| formula | symmetry | case | functional | remark | energy relative to the R-3 ordering with 25% unlike pairs [meV atom⁻¹] |
|---|---|---|---|---|---|
| NiGeO3 | R-3 | R-3 order with 62% unlike pairs | vdW-DF-C09 | not the ground state; doubtful: it includes the strain energy of another functional's geometry | 116.4 |
| LiNbO3-type ZnTiO3 | R3c | - | HSE06 | - | 27.86 |
| MgGeO3 | R3 | R3 order with 88% unlike pairs | r2SCAN | - | 72.65 |
| MgTiO3 | R32 | R32 order with 12% unlike pairs | PBE0 | doubtful: it includes the strain energy of another functional's geometry | 189.4 |